Simulation summary

Formula, Space group, Case, Theory, Remark, Result
trigonal YOF, -, interstitial Mo atom (Mo(i)), HSE06, further charges may be stable, transition level above valence band (+3/+2) 2.20 eV; transition level below conduction band (+3/+2) 4.44 eV; transition level above valence band (+2/+1) 4.14 eV; transition level below conduction band (+2/+1) 2.51 eV; transition level above valence band (+1/0) 5.51 eV; transition level below conduction band (+1/0) 1.14 eV
Zr3GeO8, I-42m, "Gd on Zr's site, site 2a at 0 0 0", r²SCAN with HSE06 band edges, 4f levels left out, transition level above valence band (0/-1) 0.67 eV; transition level below conduction band (0/-1) 5.06 eV
Ag1 Nb1 Rb2 S4, "Fddd, #70", vacancy on the Ag sublattice (V(Ag)), r²SCAN+rVV10 with HSE06 band edges, -, transition level above valence band (0/-1) 0.76 eV; transition level below conduction band (0/-1) 2.37 eV
Ag1 Ba1 F1 Se1, "P4/nmm, #129", Se-on-F antisite defect (Se(F)), HSE06, further charges may be stable, transition level above valence band (0/-1) 0.56 eV; transition level below conduction band (0/-1) 1.70 eV
Cl1 Er1 Mo1 O4, "C2/m, #12", Mg on the Er site (Mg(Er)), HSE06, 4f levels left out, transition level above valence band (+1/0) 0.60 eV; transition level below conduction band (+1/0) 3.16 eV; transition level above valence band (0/-1) 1.12 eV; transition level below conduction band (0/-1) 2.64 eV
Mg3TeO6, R-3, "Mg on Te's site, site 3a at 0 0 0", DD-RSH-CAM, -, transition level above valence band (-3/-4) 5.46 eV; transition level below conduction band (-3/-4) 1.77 eV
ordered ZnTe0.5Se0.5, "I-42d, #122", Dy on the Zn site (Dy(Zn)), HSE06, 4f levels left out, transition level above valence band (+1/0) 2.27 eV; transition level below conduction band (+1/0) 0.02 eV
4H-SiC, -, P-P pair (P(Si)–P(C)), r2SCAN, -, transition level above valence band (+2/0) 2.04 eV
Ca4MgSi2N6, Fddd, "N vacancy, site 16f at 0.12 0.49 0.12", r²SCAN with HSE06 band edges, -, transition level above valence band (0/-1) 3.44 eV; transition level below conduction band (0/-1) 0.21 eV
Ag1 Cd2 In1 Se4, "I-42m, #121", Sm on the Cd site (Sm(Cd)), r²SCAN+rVV10 with HSE06 band edges, 4f levels left out, transition level above valence band (+1/0) 1.18 eV; transition level below conduction band (+1/0) 0.01 eV
Cd1 P4 Si2 Zn1, "I-4, #82", O on the P site (O(P)), r²SCAN with HSE06 band edges, -, transition level above valence band (+1/-1) 1.55 eV; transition level below conduction band (+1/-1) 0.58 eV
As3 Hf2 Na1 O12, "R-3c, #167", Mo on the As site (Mo(As)), HSE06, -, transition level above valence band (+1/0) 4.01 eV; transition level below conduction band (+1/0) 2.18 eV; transition level above valence band (0/-1) 4.93 eV; transition level below conduction band (0/-1) 1.26 eV